Simulation summary

bare TiN(100), RuO4 adsorbed on a full inhibitor layer of butylamine (bound by BuNH2 → C4H10N* + ½ H2; 5.6 per nm²), 1.78 nm² cell | transition-state theory on rev-vdW-DF2//r2SCAN+rVV10 (remark: not checked against measurements; its electronic state is in doubt; with estimated vibrations) | Arrhenius desorption activation energy of the intact molecule at 250 °C: 1.83 eV | log10 of the rate constant for non-dissociative desorption in s⁻¹ at 150 °C: -4.0 | log10 of the rate constant for non-dissociative desorption in s⁻¹ at 250 °C: 0.2 | log10 of the rate constant for non-dissociative desorption in s⁻¹ at 350 °C: 3.0
freestanding HfO<sub>2</sub> membrane with (001) faces and 6 cation layers, derived from the tetragonal P42/nmc polymorph, indexed on a 3.6 × 3.6 × 5.2 Å cell, with 1 HCl taken up on each face per 25 Å² cell | r2SCAN+rVV10 (remark: not checked against measurements; the film left that phase as it relaxed, and what it became depends on the search; sensitive to the arrangement of H) | absolute vacuum-level difference between the two surfaces: 0.23 eV
tetragonal P42/nmc Hf<sub>0.5</sub>Zr<sub>0.5</sub>O<sub>2</sub> with Dy substituting 18.8% of the cation sites and charge-compensating vacancies on 4.69% of the O sites, stress-free, one quasi-random Hf13Zr13Dy6O61 cell | DFT (LDA) (remark: not checked against measurements; the tetragonal cell is distorted, and is tetragonal only on average; nearer to cubic than to tetragonal) | shortest edge length of the pseudo-cubic unit cell: 5.077 Å | median of the three pseudocubic lattice parameters: 5.084 Å | length of the longest pseudocubic cell edge: 5.085 Å
SiHBr2 adsorbed on Si-terminated tetragonal MoSi2(112) | RPBE//rev-vdW-DF2 (remark: the same calculation in rev-vdW-DF2 missed its lab check) | reaction energy to form it from the gases HBr, SiH<sub>4</sub> and H<sub>2</sub>: -1.90 eV